r²SCAN+rVV10 gives amorphous Ta67La33 oxide (remark: a learned potential made the glass) a density of 7.24 g/cm³.